Calculated properties

| Formula | Symmetry | Method | Result |
|---|---|---|---|
| CoPdSn2 | P-3m1 | HSE03+SOC | mean density of states in a window of roughly ±0.2 eV centred on EF 0.434 states/eV per atom; average Fermi velocity 8.209 10⁵ m/s |
| Zr2Se | P63/mmc | LDA | mean density of states in a window of roughly ±0.2 eV centred on EF 0.516 states/eV per atom |